{"formula": "Zn2IrY3Mg3(10-10) surface", "sg": "P-62m", "case": "12.3 Å film", "xc": "HSE", "calculated band gap [eV]": 0.00}